Computed values

r2SCAN shifted to the HSE06 gap gives CsO₈OsP₂ (space group P3̄) an index of refraction at 589 nm for light polarized perpendicular to the c-axis of 2.02 and a refractive index nc at 589 nm of 1.93. HSE06 hybrid DFT predicts that NpRbS₃ (space group Pm3̄m) has a calculated band gap of 0.00 eV.